First-principles data

At the DFT-r2SCAN level, Mg$_{2}$PdCu$_{3}$ [P6$_{3}$/mmc] shows a density of 6.51 g/cm3, an energy relative to competing phases of 59 meV/atom, an atomisation energy per atom of 3.44 eV atom⁻¹ and a density of states at the Fermi energy of 0.35 per eV per atom.
At the DFT-r2SCAN level, HoYRu$_{2}$B$_{4}$ [Pmn2$_{1}$] shows a density of 8.39 g/cm3, an energy relative to competing phases of 2 meV/atom and a density of states at the Fermi energy of 0.62 per eV per atom.
According to DFT-r2SCAN, Cs$_{4}$ZnGa$_{2}$SnTe$_{8}$ [Cc] has a density of 4.72 g/cm3, an energy relative to competing phases of -2 meV/atom and an atomisation energy per atom of 2.82 eV atom⁻¹.
At the r²SCAN+rVV10 level, CdIn$_{4}$P$_{4}$Se [R3m] shows a density of 4.94 g/cm3, an energy relative to competing phases of 11 meV/atom and an atomisation energy per atom of 3.30 eV atom⁻¹.
At the DFT-r2SCAN level, LuTh$_{2}$Si$_{6}$C$_{2}$N$_{9}$ [P4bm] shows a density of 6.43 g/cm3, an energy relative to competing phases of 47 meV/atom and an atomisation energy per atom of 6.37 eV atom⁻¹.
According to DFT-r2SCAN, LiLuPt$_{2}$Be$_{8}$ [R3m] has a density of 8.43 g/cm3, an energy relative to competing phases of 12 meV/atom and an atomisation energy per atom of 4.47 eV atom⁻¹.
At the DFT-r2SCAN level, Pt3Sn2S2 [R-3m] shows a density of 10.30 g/cm3, an atomisation energy per atom of 4.59 eV atom⁻¹ and a density of states at the Fermi energy of 0.191 per eV per atom.
At the r²SCAN+rVV10 level, ZrMo2O8 [P-3m1] shows a density of 4.07 g/cm3, an energy relative to competing phases of 33 meV/atom and an atomisation energy per atom of 6.24 eV atom⁻¹. As measured, ZrMo2O8 (monoclinic, C2/c) has a density of 4.771 g/cm³ (powder, X-ray density, X-ray diffraction).
At the r²SCAN+rVV10 level, NaCaSnBrCl$_{4}$ [P2$_{1}$/c] shows a density of 3.33 g/cm3, an energy relative to competing phases of 22 meV/atom and an atomisation energy per atom of 3.65 eV atom⁻¹.
According to r²SCAN+rVV10, K2InAlSn4 [Cc] has a density of 4.74 g/cm3, an energy relative to competing phases of 5 meV/atom and an atomisation energy per atom of 3.01 eV atom⁻¹.
At the DFT-r2SCAN level, PtPo$_{7}$O$_{16}$ [C2] shows a density of 9.43 g/cm3, an energy relative to competing phases of 21 meV/atom and an atomisation energy per atom of 3.77 eV atom⁻¹.
According to DFT-r2SCAN, Zn$_{2}$AlPN$_{4}$ [I$\bar{4}$] has a density of 4.90 g/cm3, an energy relative to competing phases of -34 meV/atom and an atomisation energy per atom of 4.49 eV atom⁻¹.
According to DFT-r2SCAN, K$_{6}$O [P6$_{3}$/m] has a density of 1.05 g/cm3, an energy relative to competing phases of -4 meV/atom, an atomisation energy per atom of 1.64 eV atom⁻¹ and a density of states at the Fermi energy of 0.49 per eV per atom.
At the DFT-r2SCAN level, GdAu$_{3}$O$_{6}$ [C2/m] shows a density of 9.84 g/cm3 and an atomisation energy per atom of 4.22 eV atom⁻¹.
At the DFT-r2SCAN level, CuAu$_{2}$TaTeSe$_{3}$ [Cm] shows a density of 7.74 g/cm3 and an atomisation energy per atom of 3.98 eV atom⁻¹.
At the r²SCAN+U+rVV10 level, Nb$_{2}$VO$_{6}$ [P4$_{2}$/mnm] shows a density of 5.36 g/cm3 and an energy relative to competing phases of -20 meV/atom.
According to DFT-r2SCAN, NaRuO$_{3}$ [Pnma] has a density of 5.38 g/cm3, an energy relative to competing phases of 30 meV/atom and an atomisation energy per atom of 4.56 eV atom⁻¹.
At the r²SCAN+rVV10 level, pyrite-type MgTe$_{2}$ shows a density of 5.31 g/cm3, an energy relative to competing phases of -30 meV/atom and an atomisation energy per atom of 2.99 eV atom⁻¹.
According to r²SCAN+rVV10, TlBiSe$_{2}$ [R$\bar{3}$m] has a density of 7.99 g/cm3, an energy relative to competing phases of 14 meV/atom and an atomisation energy per atom of 3.07 eV atom⁻¹.
At the r²SCAN+rVV10 level, Ag$_{2}$HgGeTe$_{4}$ [I$\bar{4}$] shows a density of 6.55 g/cm3, an energy relative to competing phases of 7 meV/atom and an atomisation energy per atom of 2.73 eV atom⁻¹.
At the r²SCAN+rVV10 level, Cd$_{2}$AuGaTe$_{4}$ [I$\bar{4}$2m] shows a density of 6.51 g/cm3, an energy relative to competing phases of 42 meV/atom and an atomisation energy per atom of 2.80 eV atom⁻¹.
At the DFT-r2SCAN level, Ni10Ge2SbO16 [R-3m] shows a density of 6.32 g/cm3, an energy relative to competing phases of 67 meV/atom, an atomisation energy per atom of 4.83 eV atom⁻¹ and a density of states at the Fermi energy of 0.34 per eV per atom.
At the DFT-r2SCAN level, monoclinic Cu$_{2}$GeS$_{3}$ shows a density of 4.48 g/cm3, an energy relative to competing phases of 9 meV/atom and an atomisation energy per atom of 3.83 eV atom⁻¹. When it is measured, the density is 4.36 g/cm³.
At the DFT-r2SCAN level, LuAgV2Te4 [P21/m] shows a density of 7.09 g/cm3, an energy relative to competing phases of 42 meV/atom and an atomisation energy per atom of 3.99 eV atom⁻¹.